Calculated properties

We ran HSE06 on S substituting for As in ordered InP0.5As0.25Sb0.25 in I-42m, No. 121 (1 of 4 replaced) (remark: doubtful: it includes the strain energy of another functional's geometry) and found that its substitution energy is 0.4 eV. We ran HSE06 on Mg substituting for Cu (next to 4 Al and 4 Cu) in β1-Cu3Al in Fm-3m (1 in 24) and found that its substitution energy is 0.6 eV. When Zn substituting for Ni (next to 3 Ga, 1 La, 3 Ni and 3 Y) in LaYNi4Ga2 in P-6m2, No. 187 (1 of 16 replaced) is calculated with PBEsol, the substitution energy is 0.3 eV. We ran HSE06 on Mo substituting for Zn in copper zinc tin sulphide in I-42m, No. 121 (1 of 5 replaced) (remark: doubtful: it includes the strain energy of another functional's geometry) and found that its substitution energy is 3.0 eV.